Computed values

alpha-quartz silicon(IV) oxide, interstitial Ag atom, total magnetic moment 1 μB for q = 0 and 0 μB for q = -1, metastable configuration at q = 0 by HSE06 (remark: one charge is never the lowest (negative U); such values missed their lab check) → lattice relaxation energy in charge state 0, starting from the relaxed structure of charge state -1 1.09 eV, dimensionless Huang–Rhys coupling constant S for the defect relaxing in charge state 0 from its charge -1 geometry 26, effective mode energy in charge state 0, one-dimensional 0/-1 configuration coordinate 32 meV, lattice relaxation energy in charge state -1, starting from the relaxed structure of charge state 0 1.19 eV, dimensionless Huang–Rhys coupling constant S for the defect relaxing in charge state -1 from its charge 0 geometry 27, effective mode energy in charge state -1, one-dimensional 0/-1 configuration coordinate 36 meV
otherwise bare amorphous InGaZnO<sub>4</sub> slab carrying 6.0 adsorbed HBr per nm², in-plane supercell area: 1.16 nm2 by r2SCAN+rVV10 (remark: a rebuilt layer, which a real surface needn't reach; one patch of a glass that a learned potential made) → N<sub>broken</sub> (back bonds, per cell) 10